DFT results

We ran r2SCAN on Ba4HfIr3O12 (space group R-3m) and found that its magnetic moment per atom is 0.04 μB/atom.